Computed values

Crystal & Functional & Remark & Density [g/cm³] & Mean coordination & Mean bond length [Å] & Formation energy [eV/atom] \\
\hline
Zr-Y metallic glass (33 at.% Y, balance Zr) & r²SCAN & a learned potential made the glass & 5.712 & 12.0 & 3.324 & 0.163 \\